compound	symmetry	method	result
Th3Sc2N6	R-3c	HSEsol	calculated bandgap 2.34 eV
SnCdPtPd	Cmcm	PBEsol	bulk modulus 143 GPa
VCo2Bi	I4/mmm	r²SCAN	volume per atom 18.2 Å³/atom
Ti3IrO	Cmcm	r²SCAN	formation enthalpy -1.60 eV per atom